First-principles data

WMoN$_{2}$ (space group Pmm2), Sb substituting for W, 25% Sb substitution / PBEsol / density of states within about 0.4 eV of the Fermi level 0.443 states/eV per atom
orthorhombic YBa$_{2}$Cu$_{3}$O$_{7}$, N substituting for O (site 2 of 4), 14.3% N substitution / PBEsol / density of states within about 0.4 eV of the Fermi level 0.557 states/eV per atom
AgLi$_{5}$AlSn (space group R3m), Pb substituting for Ag, site fraction 1/4 / PBE+D3(BJ) / density of states within about 0.4 eV of the Fermi level 0.298 states/eV per atom
NiMn (space group P4/mmm) / PBEsol (remark: doubtful) / density of states within about 0.4 eV of the Fermi level 0.961 states/eV per atom
MoGeSi (space group I4mm) / PBE / density of states within about 0.4 eV of the Fermi level 0.168 states/eV per atom
LiCaSn (space group P$\bar{6}$m2), Ni substituting for Li (3-fold site), site fraction 1/12 / PBEsol / density of states within about 0.4 eV of the Fermi level 0.501 states/eV per atom
Ti$_{3}$CN$_{2}$ (space group P$\bar{3}$m1) / r2SCAN / density of states within about 0.4 eV of the Fermi level 0.352 states/eV per atom
Nb$_{2}$CO (space group R$\bar{3}$m), neutral C vacancy, 28 atoms per supercell / PBE / density of states within about 0.4 eV of the Fermi level 0.276 states/eV per atom
Si$_{3}$CGe$_{2}$ (space group P3m1), (0001) biaxial strain ε$_{∥}$ = +2.25%, ordered-cell indexing / PBEsol / density of states within about 0.4 eV of the Fermi level 0.131 states/eV per atom
NaCl-type YP / PBEsol / density of states within about 0.4 eV of the Fermi level 0.130 states/eV per atom
HfZr$_{4}$Se$_{10}$ (space group R$\bar{3}$m), neutral Se vacancy (site 2 of 5), 45 atoms per supercell / PBEsol / density of states within about 0.4 eV of the Fermi level 0.370 states/eV per atom
P$_{4}$S$_{3}$Se$_{3}$ (space group Cm) / vdW-DF-C09 / density of states within about 0.4 eV of the Fermi level 0.117 states/eV per atom